DFT results

compound  space group  theory  remark  mixing enthalpy with respect to Pmma AuTe2I and Pmma AuP2I [meV/atom]
Au2P3TeI2  Pm  PET-OMat-S (machine-learned potential)  doubtful: the cell and its end members may not have kept one structure  24.30